{"formula": "tetragonal IrFe₄MnSi₂", "sg": "P4̄m2, No. 115", "xc": "DFT-r2SCAN", "saturation magnetization [T]": 1.49, "spin polarization at the Fermi level [%]": -8}